Calculations on bismuth incorporated on the germanium sublattice in trigonal Zr3Ti3Ge2Si (P31m) (1 in 12) with r²SCAN yield a lattice constant a of 7.063 Å, a lattice constant c of 3.780 Å, a mean distance from the doped site to its 9 nearest neighbours of 2.909 Å and a change in volume per atom of 1.100 %. Calculations on Sc substituting for Ti (site 2 of 2) in Sr2Ti3O8 (C2/m) (1 in 6) with r2SCAN+D3(BJ)-ATM yield a net spin moment of the cell of 1 μB and a largest spin moment on one atom of 0.203 μB. Calculations on the (010) surface of Hf2NiGeSi (C2/m) (5.8 Å film) with r2SCAN+rVV10 (remark: doubtful: it includes the strain energy of another functional's geometry) yield a surface energy of 2.63 J/m². Calculations on aluminum incorporated on the sulfur sublattice in orthorhombic InS (Pnnm) (1 in 16) with HSE06 yield a theoretical gap between filled and empty levels of 0.000 eV. Calculations on tetragonal PdPtCu2 (P4/mmm) with N12 (remark: doubtful: it includes the strain energy of another functional's geometry) yield an energy of mixing from PdCu and PtCu in the Pm-3m structure of -10.32 meV/atom. With SevenNet-l3i5 (machine-learned potential), we obtain for gold incorporated on the silver sublattice in orthorhombic LaRhAgGa2 (Cmme) (1 in 6) a substitution energy of -0.77 eV. With r²SCAN, we obtain for scandium incorporated on the bismuth sublattice in tetragonal MgBi2O6 (P42/mnm) (1 in 8) (remark: doubtful) a net spin moment of the cell of 1.954 μB. With HSEsol, we obtain for tetragonal ordered Hf0.75Ti0.25N (P4/mmm) a density of states within about 0.4 eV of the Fermi level of 0.295 states/eV per atom.